First-principles data

[PET-OMat-S (machine-learned potential)] monoclinic RbNaAg2Se2Te4 [C2, monoclinic] (remark: doubtful: the cell and its end members may not have kept one structure): alloy formation enthalpy from the C2/c parent compounds RbAgSeTe2 and NaAgSeTe2 = 9.240 meV atom⁻¹